Simulation summary

Compound, Symmetry, Case, Method, Result
CrPt2Ni, I-4m2, -, PBEsol, cell parameter a 3.712 Å; cell parameter along the c axis 7.664 Å
LiLuSTe, No. 156, "substitutional As on the Te site (As_Te), 1 in every 9 substituted", r2SCAN, cell parameter a 4.092 Å; cell parameter along the c axis 6.945 Å; average distance from the impurity site to the 6 nearest atoms 2.715 Å; ΔV/V (per-atom volumes) -1.568 %